[DFT (r2SCAN)] CaYCoRuSi2 [P-4m2]: shear modulus of elasticity = 58 GPa, Young modulus = 141 GPa